Calculated properties

| formula | symmetry | case | expt. | theory | remark | result |
|---|---|---|---|---|---|---|
| GeSeS | No. 14 | - | - | r²SCAN+D4 | - | formation energy from the elements -0.35 eV per atom |
| BaGa2As2 | No. 14 | - | BaGa2As2 (phase not stated): density 5.53 g/cm³ (200 K, calculated from X-ray cell) | r2SCAN meta-GGA | - | density 5.44 g cm⁻³; decomposition energy ΔE_d (compound minus competing phases) -29 meV per atom; crystal binding energy relative to isolated atoms 3.49 eV per atom |
| MgOsO4 | No. 65 | - | - | Slack's formula on r²SCAN's elastic constants | - | lattice thermal conductivity estimated with the Slack equation at 300 K 15.8 W/m-K |
| Mg2NiIr5B2 | No. 127 | - | - | r2SCAN meta-GGA | - | elastic shear modulus 108 GPa; E 282 GPa |
| CaAu | Cmcm | (101) surface | - | r²SCAN+rVV10 | - | surface energy σ 0.85 J/m2 |
| RuNbO4 | I41md | neutral O vacancy | - | r²SCAN+rVV10 with the RPA's correction | - | RPA-corrected oxygen vacancy formation energy 4.32 eV |
| Sr3Ag3In8 | No. 71 | - | - | r²SCAN+rVV10 | - | elastic shear modulus 32 GPa; E 81 GPa |
| Ba3SnN(1 1 1) slab | No. 123 | - | - | r2SCAN meta-GGA | - | surface energy σ 0.23 J/m2 |
| MgZnSn2As4 | No. 82 | H_i defect | - | the study of a defect (r²SCAN+rVV10, against HSE06's band edges) | - | E_f(defect) at E_F = (E_V + E_C)/2 for the most favorable chemical potentials 1.43 eV |
| CuGa5Se8 | P-42m | - | - | r2SCAN meta-GGA | - | B_0 46 GPa |
| Cd5OS4 | No. 119 | - | - | DD-r²SCANH with spin-orbit coupling | - | calculated electronic band gap 2.23 eV |
| tetragonal zircon BiVO4 | I41/amd | - | - | r²SCAN+rVV10 | - | magnetization M 0.00 μB/atom |
| ZnAl2S4 (zinc thioaluminate) | No. 82 | - | - | r²SCAN+rVV10 | - | elastic shear modulus 32 GPa; E 81 GPa |
| K2GeAs2 | No. 72 | - | - | r²SCAN+rVV10 | - | density 3.31 g cm⁻³; decomposition energy ΔE_d (compound minus competing phases) -25 meV per atom; crystal binding energy relative to isolated atoms 2.92 eV per atom |
| Hf4N3(10-11) slab | No. 160 | - | - | r2SCAN meta-GGA | on the first side of (10−11), next to Hf, at a higher saddle than the lowest, with the bond at 1.23 Å | r2SCAN TS energy for N2 dissociation relative to the gas-phase molecule and clean surface -1.610 eV |
| CaSnAs2 | No. 122 | - | - | HSEsol | - | average volume per atom 28.7 Å³/atom |
| eta-Nb3Ni2Si(1 1 1) slab | - | - | - | learned potential, on a structure that it relaxed and DFT didn't | - | OH adsorption energy E_ads by machine-learned force field (MLFF-optimised geometry, not re-optimised with DFT) -2.18 eV |
| NaZn2O(BO3) | No. 14 | - | - | HSE06 hybrid DFT | - | calculated electronic band gap 4.11 eV |
| Cu2HgSe3 | R3m | - | - | r²SCAN+rVV10 | - | average volume per atom 22.6 Å³/atom |
| CaGa2S4 | P21/c | - | CaGa2S4 (orthorhombic, Fddd): band gap 4.2 eV | HSE06 hybrid DFT | - | calculated electronic band gap 3.54 eV |
| La2Pd4GaGe3(1 1 2) slab | No. 115 | - | - | r2SCAN meta-GGA | on (112), S next to La, H to La and Pd | dissociation barrier of adsorbed H2S (r2SCAN) 0.18 eV; r2SCAN TS energy for H2S dissociation relative to the gas-phase molecule and clean surface -0.506 eV |
| Sr3Bi2O | Pbam | - | - | r²SCAN+rVV10 | - | average volume per atom 30.5 Å³/atom |
| AgMg2InSe4 | No. 31 | - | - | HSE06 hybrid DFT | - | calculated min. direct gap 2.26 eV |
| Ti5SiSb2 | I4/mcm | - | - | r²SCAN+rVV10 | - | density 6.20 g cm⁻³; decomposition energy ΔE_d (compound minus competing phases) -43 meV per atom; crystal binding energy relative to isolated atoms 5.10 eV per atom; DOS(E_F) 0.79 per eV per atom |
| ZrRhGe | No. 62 | - | - | RPBE | - | RPBE adsorption energy of H -0.66 eV |
| Ag16Sn7WSe16S8 | No. 6 | - | - | r²SCAN+rVV10 | - | B_0 44 GPa |
| zinc-blende BP | F-43m | - | formation enthalpy -115.5 kJ/mol (cubic, 298 K) | r2SCAN meta-GGA | - | formation energy from the elements -0.48 eV per atom |
| foordite tin niobate | - | - | - | r²SCAN+rVV10 | - | B_0 114 GPa |
| InAl3Te4 | P63mc | - | - | r²SCAN+rVV10 | - | formation energy from the elements -0.43 eV per atom |
| BiO2 (bismuth dioxide) | No. 15 | - | - | r²SCAN, over all directions | - | electron band mass 0.65 m0 |
| Sr3ZnON2 | No. 123 | - | - | HSE06 hybrid DFT | - | calculated min. direct gap 1.93 eV; calculated energy gap including spin-orbit interaction 1.81 eV; density 4.80 g cm⁻³; decomposition energy ΔE_d (compound minus competing phases) 11 meV per atom |
| Cd2SnO4 | R-3 | - | - | r2SCAN meta-GGA | - | density 6.31 g cm⁻³; decomposition energy ΔE_d (compound minus competing phases) 149 meV per atom; crystal binding energy relative to isolated atoms 3.79 eV per atom |